DFT results

* Si3Ge9N16 in P1, Sn substituting for Ge (site 2 of 9), 1 in 9: PBE (remark: doubtful) substitutional energy 1.33 eV
* trigonal W-Cr-Al compound WCrAl₁₀ in P312, Ga_Al (site 2 of 5), 1 in 30: rev-vdW-DF2 (remark: doubtful: it includes the strain energy of another functional's geometry) substitutional energy 0.42 eV
* half-Heusler yttrium platinum antimonide, Hf_Y, 1 in 8: PBE substitutional energy 1.39 eV
* tetragonal ordered Hf₁.₅Zr₀.₅CN in I4/mmm, S_N, 1 in 8: PBEsol (remark: doubtful: two programs disagree under PBEsol) substitutional energy 2.18 eV
* hexagonal ordered W₀.₅Mo₀.₅Te₂ in P6̄m2, Sb_Te (next to 3 Mo), 1 in 16: SevenNet-l3i5 (machine-learned potential) (remark: doubtful: it includes the strain energy of another functional's geometry) substitutional energy 0.70 eV
* R8 silicon, Ge_Si (site 2 of 2), 1 in 32: PBE (remark: doubtful) substitutional energy 0.22 eV
* tetragonal Cu₃PTe₄ in I4̄2m, Cd_Cu (site 1 of 2), 1 in 12: r²SCAN substitutional energy -0.23 eV
* hexagonal silver aluminate in P6₃/mmc, Si_Al, 1 in 8: LDA (remark: doubtful: it includes the strain energy of another functional's geometry) substitutional energy 1.85 eV
* rhombohedral ordered MgGe₀.₅Si₀.₅O₃ in R3, In_Si, 1 in 4: PET-OMat-S (machine-learned potential) substitutional energy 5.37 eV
* YScAlN3 in P3m1, O substituting for N (next to 3 Al and 3 Sc), 1 in 12: r²SCAN (remark: doubtful: it includes the strain energy of another functional's geometry) substitutional energy -2.70 eV
* hexagonal ordered Ta₀.₅Nb₀.₅C in P6̄m2, Nb-site vanadium, 1 in 8: r²SCAN+SOC (remark: doubtful: it includes the strain energy of another functional's geometry) substitutional energy 0.33 eV
* TiNbCo4 in F-43m, Au substituting for Co, 1 in 16: MACE-MPA-0 (machine-learned potential) substitutional energy 0.90 eV